{"compound": "Pd8TiMg2", "space_group": "No. 12", "method": "DFT-r2SCAN", "interband ε2 (3 eV)": 13, "interband ε2 (5 eV)": 5.3}